Simulation summary

| Compound | Space group | System | Method | Remark | Result | experiment |
|---|---|---|---|---|---|---|
| B1 lanthanum nitride | - | - | DFT-r2SCAN | - | formation energy per atom -1.5 eV per atom | formation enthalpy = -303 kJ/mol (298 K) |
| cubic In32GeP31 | P-43m, no. 215 | - | r2SCAN+rVV10 | - | mass density 4.77 g/cm³; decomposition energy ΔEd (compound minus competing phases) 16 meV atom⁻¹; cohesion energy 3.43 eV per atom; DOS at the Fermi level 0.17 per eV per atom | - |
| Sr4Cu2O7 | C2/m | (11-2) surface | DFT-r2SCAN | - | surface formation energy 0.8 J/m^2 | - |
| Ca3Zr2O7 | Cmc21 | - | G₀W₀@r2SCAN | - | theoretical electronic energy gap Eg in the G0W0 approximation 6.36 eV | - |
| orthorhombic CaRhIn2 | Pnma, no. 62 | - | DFT-r2SCAN | - | mass density 6.95 g/cm³; decomposition energy ΔEd (compound minus competing phases) -36 meV atom⁻¹; cohesion energy 3.71 eV per atom; DOS at the Fermi level 0.35 per eV per atom | - |
| orthorhombic EuMn2B6 | Immm, no. 71 | - | DFT-r2SCAN | - | total magnetic moment per atom 0.0 μB/atom | - |
| CaAu | Pm-3m | - | DFT-r2SCAN | - | mass density 8.40 g/cm³; decomposition energy ΔEd (compound minus competing phases) 38 meV atom⁻¹; cohesion energy 3.57 eV per atom; DOS at the Fermi level 0.66 per eV per atom | - |
| rhombohedral InCr(BO3)2 | R-3, no. 148 | - | r2SCAN+U+rVV10 | - | G 98 GPa; elastic modulus 252 GPa | - |
| triclinic FeZr7O16 | P1, no. 1 | - | DFT-r2SCAN | - | volume 11 Å3/atom | - |
| merenskyite (palladium ditelluride) | - | (0001)-oriented surface, slab: large | DFT-r2SCAN | - | O adsorption energy (r2SCAN) 1.929 eV | - |
| MgMnSiO4 | Pnma | - | r2SCAN+U | - | surface V_O formation energy 5.52 eV | - |
| orthorhombic NbGaSi | Cmcm, no. 63 | - | r2SCAN, harmonic | - | frequency of the lowest-lying optic mode at the Brillouin-zone centre (r²SCAN, imaginary taken as negative) 117 cm⁻¹; r2SCAN frequency of the highest-lying Γ phonon before the LO-TO correction 447 cm⁻¹; softest cell-doubling zone-boundary phonon in r2SCAN (imaginary frequencies given as negative) 79 cm⁻¹; wavenumber of the largest imaginary mode at the r²SCAN level (written as negative, 0 if absent) 0 cm⁻¹; upper limit of the r2SCAN phonon spectrum 459 cm⁻¹; mean phonon wavenumber at the r²SCAN level 231 cm⁻¹ | - |
| tetragonal LiMg2InTe4 | I-42m, no. 121 | (101)-oriented surface | DFT-r2SCAN | - | surface formation energy 0.4 J/m^2 | - |
| Bi2CoMnO6 | C2/c | (111) surface | r2SCAN+U | with the H2O split | ΔE_ads(H2O) at a metal/metalloid cation site -1.08 eV; adsorption energy difference (CO minus H2O) at a metal or metalloid cation site 0.43 eV | - |
| orthorhombic Sr3Au3Al2 | Cmcm, no. 63 | (001)-oriented surface | the study of adsorption in HSE06+D4 (starting from r2SCAN's structures) | - | COOH adsorption energy (HSE06+D4) -2.01 eV; HCOO adsorption energy (HSE06+D4) -3.27 eV; adsorption energy of COOH relative to that of HCOO at the HSE06-D4 level 1.263 eV | - |
| Sr7Al12WO24Se2 | Cm | - | DFT-r2SCAN | the magnetic order is undecided | total magnetic moment per atom 0.1 μB/atom | - |
| orthorhombic Ca2Ga2O5 | Pbca, no. 61 | - | DFT-r2SCAN | - | formation energy per atom -2.6 eV per atom | - |
| monoclinic Hf2Zr2Co2In5 | P2/m, no. 10 | - | DFT-r2SCAN | - | formation energy per atom -0.4 eV per atom | - |
| Al2GeSe | I-42d | (211) surface | DFT-r2SCAN | - | surface formation energy 0.8 J/m^2 | - |
| rhombohedral Ru2Ir5 | R-3m, no. 166 | (0001)-oriented surface | DFT-r2SCAN | - | surface formation energy 2.3 J/m^2 | - |
| tetragonal CaNi4P3 | P4/mmm, no. 123 | (001)-oriented surface | RPA, on RPBE's structures | - | adsorption energy of CO in the random phase approximation -0.33 eV | - |
| Ni7InAs2 | I4/mmm | - | DFT-r2SCAN | - | mass density 8.66 g/cm³; decomposition energy ΔEd (compound minus competing phases) 23 meV atom⁻¹; cohesion energy 4.24 eV per atom; DOS at the Fermi level 0.53 per eV per atom | - |
| CaIn2Se4 | R-3m | - | r2SCAN+rVV10 | - | volume 29 Å3/atom | - |
| monoclinic Ba2GeAs2 | P21/c, no. 14 | - | DFT-r2SCAN | - | high-frequency dielectric constant ε∞ (r2SCAN) 9.98 | - |
| tetragonal RbSr2Nb3O10 | P4/mmm, no. 123 | - | a fit to the RPA's screening (on r2SCAN's bands) | - | range-separation parameter 1.36 Å⁻¹ | - |
| tetragonal TlTb5Te4 | I4/m, no. 87 | - | r2SCAN+rVV10 | - | mass density 8.59 g/cm³; decomposition energy ΔEd (compound minus competing phases) -1 meV atom⁻¹; DOS at the Fermi level 0.37 per eV per atom | - |
| monoclinic CaMgF4 | P21/c, no. 14 | - | DFT-r2SCAN | - | theoretical smallest direct gap 8.20 eV | - |
| monoclinic Dy3Sc2S7 | C2/m, no. 12 | (101)-oriented surface | DFT-r2SCAN | - | surface formation energy 0.7 J/m^2 | - |
| tetragonal SrRuP | P4/nmm, no. 129 | - | r2SCAN+rVV10 | - | mass density 5.06 g/cm³; decomposition energy ΔEd (compound minus competing phases) 25 meV atom⁻¹; cohesion energy 5.00 eV per atom; DOS at the Fermi level 0.57 per eV per atom | - |
| monoclinic InGaTe3 | Cc, no. 9 | (010)-oriented surface | DFT-r2SCAN | - | ionization potential (IP) 5.2 eV | - |
| tetragonal Y4ScIn3(AsO4)8 | I-42m, no. 121 | - | B3LYP | - | total magnetic moment per atom 0.0 μB/atom | - |
| orthorhombic Na2Ga2GeS6 | Fdd2, no. 43 | - | DFT-r2SCAN | - | total (electronic + ionic) dielectric constant ε0 for screening of a point charge 8.2 | - |